Simulation summary

Task: estimate the HSE06 result for Sc8Fe2InGa5 (I4/mmm) (remark: doubtful: it includes the strain energy of another functional's geometry).
Answer: formation energy -0.43 eV per atom

Q: What does optB86b-vdW give for a (1 0 0) slab of HgCd2S2Te (Imm2, orthorhombic) (12.9-Å-thick slab)?
A: The conduction band minimum below the vacuum level is 4.60 eV.

Task: estimate the OFR2 result for Pt2Ru2Mo2WTa (Cmmm, orthorhombic) (remark: doubtful: it includes the strain energy of another functional's geometry).
Answer: E_mix (ref. WMoRuPt and TaMoRuPt, both Pmmm) -2.648 meV atom⁻¹

Task: estimate the HLE17 result for a neutral vacant Se site (Vac_Se) (site 1 of 3) in ordered PbS0.625Se0.375 (Pmm2, orthorhombic) (supercell size: 32 atoms).
Answer: calculated maximum gap around the Fermi energy 0.418 eV and calculated electronic gap between occupied and empty levels 0.155 eV

Task: estimate the r2SCAN result for a (1 1 0) slab of AuRh2La2 (Cmmm, orthorhombic) (7.6-Å-thick slab).
Answer: nearest-neighbor distance averaged over all atoms 2.731 Å, slab thickness between the outermost nuclei 6.209 Å and shortest interatomic distance d_min 2.687 Å

Task: estimate the PET-OMat-S (machine-learned potential) result for ordered Sn0.5Ge0.5N (Ima2, orthorhombic).
Answer: formation energy 0.06 eV per atom

Task: estimate the HSE06 result for Hg substituting for Ag in K2AgCuTe2 (P-6m2) (1 in 4).
Answer: calculated maximum gap around the Fermi energy 0.528 eV and calculated electronic gap between occupied and empty levels 0.000 eV

Task: estimate the HSE06 result for N substituting for O (next to 2 Ta) in NaBa3Ta2O9 (P-3m1) (1 in 18).
Answer: near-Fermi-level density of states (DOS, window half-width ≈ 0.4 eV) 0.128 states/eV per atom

Q: What does HSE06 give for geikielite (MgTiO3) (R-3)?
A: The calculated band gap is 5.37 eV.
Experiment gives it a band gap of 3.7 eV (298 K).

Q: What does HSE06 give for a neutral vacant P site (Vac_P) (site 4 of 4) in Al5GaP4As2 (P3m1, trigonal) (pure-element reservoirs, 36-atom supercell) (remark: doubtful: it includes the strain energy of another functional's geometry)?
A: The formation energy E_f is 4.70 eV.

Task: estimate the r2SCAN result for PdY2Ge (P21/m, monoclinic).
Answer: near-Fermi-level density of states (DOS, window half-width ≈ 0.2 eV) 0.259 states/eV per atom

Task: estimate the LDA result for a neutral vacant Sc site (Vac_Sc) (site 1 of 2) in AlInSc4N6 (P2/m, monoclinic) (pure-element reservoirs, 24-atom supercell) (remark: doubtful: it includes the strain energy of another functional's geometry).
Answer: formation energy E_f 9.38 eV

Task: estimate the r2SCAN result for Sn2MnHf6 (P-62m, hexagonal).
Answer: a-axis lattice constant 7.980 Å and lattice parameter c 3.377 Å

Task: estimate the PBEsol result for a neutral vacant O site (Vac_O) (next to 1 Ti and 1 Zr) in TiZr2Pb3O9 (P3m1, trigonal) (pure-element reservoirs, 30-atom supercell).
Answer: formation energy E_f 4.78 eV

Task: estimate the PBEsol+SOC result for a (10-11) slab of ZnNi4 (R-3m, rhombohedral) (4.3-Å-thick slab) (remark: doubtful: it includes the strain energy of another functional's geometry).
Answer: surface energy σ 2.23 J/m2

Q: What does optB86b-vdW give for a (10-11) slab of Cu2Hf (P6/mmm, hexagonal) (20.1-Å-thick slab) (remark: doubtful: it includes the strain energy of another functional's geometry)?
A: The surface energy σ is 1.92 J/m2.

Q: What does PET-OMAD-S (machine-learned potential) give for ZnLa2Ca (Immm, orthorhombic)?
A: The average volume per atom is 29.4 Å³/atom.

Task: estimate the PBEsol result for Hf substituting for Zr (Hf_Zr) (next to 2 N and 2 O) in Zr8N3O2 (C2/m, monoclinic) (1-in-16 replacement).
Answer: near-Fermi-level density of states (DOS, window half-width ≈ 0.4 eV) 0.519 states/eV per atom

Q: What does HSE12s give for a (0 1 0) slab of Hg2SnCdSe4 (Pmn21, orthorhombic) (15.0-Å-thick slab)?
A: The calculated lowest direct band-gap energy E_dir is 1.542 eV.

Q: What does r2SCAN+rVV10 give for GeAs2Te4 (C2/m, monoclinic)?
A: The a-axis lattice constant is 7.101 Å, the unit-cell parameter b is 4.091 Å, the lattice parameter c is 13.58 Å, the ρ is 6.260 g/cm³, the nearest-neighbor distance averaged over all atoms is 2.874 Å and the avg. distance from Ge to its 6 NNs is 2.936 Å.
In experiments on GeAs2Te4 (trigonal, R-3m), the density is 6.26 g/cm³ (X-ray density).

Q: What does PBEsol give for Rh substituting for W (Rh_W) in monoclinic WMgO4 (1-in-8 replacement) (remark: doubtful: two programs disagree under PBEsol)?
A: The ΔE_sub is 8.05 eV.

Q: What does HLE16 give for a (11-20) slab of ordered Mg0.4Cd0.2Zn0.4Se (R3m, rhombohedral) (4.1-Å-thick slab)?
A: The conduction band minimum below the vacuum level is 3.84 eV.

Task: estimate the HISS result for AuPt3Sb8 (R-3, rhombohedral).
Answer: near-Fermi-level density of states (DOS, window half-width ≈ 0.4 eV) 0.240 states/eV per atom

Task: estimate the r2SCAN0 result for ordered Ni2Sn0.5Si0.5O4 (F-43m, cubic).
Answer: largest local magnetic moment (spin contribution) 1.751 μ_B